Computed values

At the DFT (r2SCAN) level, orthorhombic rhodium germanide (Rh5Ge3) (space group #55) shows a mass density of 10.72 g/cm³, a decomposition energy (negative if stable) of 25 meV atom⁻¹, a cohesive energy of the solid of 5.33 eV per atom and a total density of states (TDOS) at EF of 0.61 per eV per atom. Experiment gives it a density of 10.6 g/cm³ (experimental, not X-ray).
At the DFT (r2SCAN) level, the (110) face of orthorhombic zirconium indium nitride (Zr4InN2) (space group #63) shows a surface energy of 1.66 J m⁻².
At the DFT (r2SCAN) level, orthorhombic NdZrIr intermetallic (space group #62) shows a ΔHf of -0.74 eV per atom.
According to DFT (r2SCAN), the (0001) face of hexagonal calcium indium phosphide (CaIn2P2) (space group #194) has an adsorption energy of intact CH4 (r²SCAN) of -0.13 eV.
At the hybrid DFT (HSE06) level, orthorhombic BeSiAsP (space group #24) shows a calculated lowest direct bandgap of 1.71 eV.
According to DFT (r2SCAN), the (310) face of cubic Fe7Co intermetallic (space group #229) has a surface energy of 2.59 J m⁻².
At the DFT (r2SCAN) level, tetragonal Pd4Au3Sn intermetallic (space group #139) shows a ΔHf of -0.28 eV per atom.
According to DFT (r2SCAN), 4H hexagonal Ag(10-10) surface has a surface energy of 0.96 J m⁻². In the lab, Ag (Fm-3m) shows a mean surface energy of 1.14 J/m² (crystal-vapour).
At the RPA, on RPBE's structures level, the (110) surface of zinc-blende GaP (space group F-43m) (sites: 1) shows a RPA adsorption energy of CO of -0.23 eV.
At the r2SCAN+U level, inverse spinel Fe2NiO4(101) surface (space group #74) (on: anion) shows a H adsorption energy at an anion site of -1.97 eV.
At the DFT (r2SCAN) level, hexagonal CaPd3Au2 intermetallic (space group #191) (remark: −0.72 eV and −1.29 eV on other faces) shows a *OH adsorption energy ΔE from r2SCAN of -1.03 eV.
According to DFT (r2SCAN), orthorhombic hafnium germanide (Hf5Ge4) (space group #62) has a magnetic moment of 0.00 μB per atom.
At the DFT (r2SCAN) level, tetragonal hafnium zirconium oxide (HfZr3O8) (space group #121) (remark: without LO-TO splitting) shows a maximum zone-center phonon frequency (no LO-TO splitting) of 708 cm-1.
According to hybrid DFT (HSE06), monoclinic magnesium vanadium nitride (Mg2VN3) (space group #15) has a calculated lowest direct bandgap of 0.99 eV.
According to r2SCAN+rVV10, V5Mo4Al (space group C2/m) has a ΔHf of -0.12 eV per atom.
According to the study of a defect (r2SCAN, against HSE06's band edges, with one trapped carrier's self-interaction removed), interstitial Ni in Sr4Ti3O10 (space group I4/mmm) has a formation energy of the defect with the Fermi level at mid-gap, under growth conditions that favour it of 1.09 eV and an energy to form the interstitial from its elemental reservoir at a mid-gap Fermi level of 1.09 eV.
At the r2SCAN with independent particles and HSE06's gap level, orthorhombic ZnAs (gap: HSE06, wavelength: 589, thickness: 500) shows a difference in optical absorption threshold between polarizations of 0.24 eV, an optical absorption coefficient α at 589 nm of 14.04 per μm, a theoretical maximum solar cell efficiency for a film 500 nm thick of 18.2 % and an independent-particle electronic dielectric constant of 14.91.
According to hybrid DFT (HSE06), monoclinic Sr2GeTe2S2 (space group #11) has a calculated band gap of 1.07 eV.
According to DFT (r2SCAN), Ba3Cu4Sb4 (space group C2/m) has a bulk modulus K of 51 GPa.
At the r2SCAN+rVV10 level, monoclinic potassium vanadium telluride (KV2Te3) (space group #11) shows a calculated band gap of 0.27 eV.
According to DFT (r2SCAN), hexagonal LiAgGa intermetallic (space group #194) has a magnetic moment of 0.00 μB per atom.
According to hybrid DFT (HSE06), orthorhombic mercury indium gallium oxide (HgInGaO4) (space group #74) has a calculated lowest direct bandgap of 1.78 eV.
According to HSEsol, Mg7HgGa16Te16Se16 (space group C2) has a calculated band-gap energy (incl. SOC) of 2.00 eV, a mass density of 5.05 g/cm³ and a decomposition energy (negative if stable) of 33 meV atom⁻¹.
According to r2SCAN+U, tetragonal barium manganese vanadium oxide (BaMn2V2O8) (space group #142) has a mass density of 4.60 g/cm³ and a decomposition energy (negative if stable) of -27 meV atom⁻¹.